{"compound": "Sn3PO4F3", "space_group": "R3", "method": "PBE", "E_form [eV per atom]": -2.00}
{"compound": "La2TiScO6", "space_group": "P4/mmm", "method": "revPBE", "remark": "doubtful: it includes the strain energy of another functional's geometry", "E_form [eV per atom]": -3.27}
{"compound": "InAl3O6", "space_group": "R3", "method": "MACE-MPA-0+D3(BJ) (machine-learned potential)", "E_form [eV per atom]": -2.84}
{"compound": "TiWN", "space_group": "P3m1", "method": "rVV10", "E_form [eV per atom]": -0.76}